First-principles data

crystal	space group	system	theory	remark	result
TaB3	C2/m, #12	-	hybrid DFT (HSE06)	-	computed band gap 0.00 eV
Au2Al3	P-3m1, #164	-	hybrid DFT (HSE06)	-	lowest optical phonon at the zone centre (negative if imaginary) 32.99 cm⁻¹
ordered Ge0.2Si0.8	I-4m2, #119	at 1 GPa	DFT-PBEsol	-	volume 20.3 Å³/atom
Ni4AgSb	C2/m, #12	-	hybrid DFT (HSE06)	-	computed band gap 0.00 eV
Sr2Ca2Ru4SiGe3	I4mm	+2.4% biaxial strain in the (001) plane	hybrid DFT (HSE06)	-	density of states within about 0.4 eV of the Fermi level 0.256 states/eV per atom; energy relative to the unstrained cell 14.69 meV/atom; mean in-plane stress, positive in tension 4.390 GPa
CaAuF5	P-1	+0.5% biaxial strain in the (001) plane	vdW-DF-cx	-	computed smallest direct gap 2.476 eV
WMo5	Cmmm, #65	-	DFT-PBEsol	-	density of states within about 0.2 eV of the Fermi level 0.601 states/eV per atom; Drude plasma energy (mean over directions) 8.253 eV; resistivity times mean free path, ρλ (mean over directions) 6.460 10⁻¹⁶ Ω m²
LaPtIn3	I4mm, #107	-	BEEF-vdW	-	volume 25.9 Å³/atom
RbCl2F	P4/mmm, #123	-0.5% uniaxial deformation along [100]	B3LYP	without LO-TO splitting	top optical phonon 465 cm-1
SrSnO3	Imma	-	DFT-PBEsol	-	energy of formation -2.32 eV/atom
ordered Ga0.5Al0.5N	P3m1, #156	under biaxial strain of -1.2% in the (10-10) plane	DFT (LDA)	-	computed band gap 3.11 eV
NaGdSe2	R-3m, #166	-2.4% equibiaxial strain in (0001), other strain components zero	PBEsol0	-	net moment 1.75 μB/atom
InGa4PBi4	R3m, #160	-	WC	-	energy of formation 0.06 eV/atom
MgHg3SeTe3	R3m	-	DFT (LDA)	-	volume 32.2 Å³/atom
WRh2	Immm, #71	-	DFT-PBEsol	-	volume 14.1 Å³/atom
NbTi2SiC4	P3m1, #156	-	WC	-	density of states within about 0.2 eV of the Fermi level 0.327 states/eV per atom